First-principles data

The (001) surface of Mo4GaS8 in F-43m (4.9 Å film) was studied in CHGNet 0.3.0 (machine-learned potential), where its surface energy equals 0.24 J/m2.

a tellurium-I(10-11) slab (9.5 Å film) was studied in rSCAN (remark: doubtful: it includes the strain energy of another functional's geometry), where its surface energy equals 0.22 J/m2.

a TiNbRu2(110) slab in Fm-3m (4.4 Å film) was studied in LDA (remark: doubtful: it includes the strain energy of another functional's geometry), where its surface energy equals 2.44 J/m2.

Within LDA, the (110) surface of chalcopyrite CuInSe2 in I-42d (4.1 Å film) (remark: doubtful: it includes the strain energy of another functional's geometry) is found to have a surface energy of 0.44 J/m2.

a ZrTa4C5(100) slab in C2/m (4.6 Å film) was studied in PET-MAD-S 1.6 (machine-learned potential), where its surface energy equals 3.90 J/m2.

a WTiO4(001) slab in P21/c (9.9 Å film) was studied in PBEsol+U (remark: doubtful: it includes the strain energy of another functional's geometry), where its surface energy equals 0.97 J/m2.

Within PBE, a KTlBr2(11-20) slab in P-3m1 (4.5 Å film) (remark: doubtful: it includes the strain energy of another functional's geometry) is found to have a surface energy of 0.19 J/m2.

a HfTiC(010) slab in Cmmm (15.3 Å film) was studied in PET-OMat-S (machine-learned potential), where its surface energy equals 2.08 J/m2.

Within rev-vdW-DF2, the (100) surface of LaRhSi3 in I4mm (8.5 Å film) (remark: doubtful: it includes the strain energy of another functional's geometry) is found to have a surface energy of 1.35 J/m2.

Within r²SCAN, a hafnium dioxide(100) slab in P42/nmc (5.4 Å film) (remark: doubtful: it includes the strain energy of another functional's geometry) is found to have a surface energy of 2.07 J/m2.

Within PET-OMat-S (machine-learned potential), a PtNiSi2(100) slab in Pmn21 (7.0 Å film) is found to have a surface energy of 1.50 J/m2.

Within revPBE+D3(BJ), the (11-20) surface of AgAl in P-6m2 (5.8 Å film) (remark: doubtful: it includes the strain energy of another functional's geometry) is found to have a surface energy of 1.69 J/m2.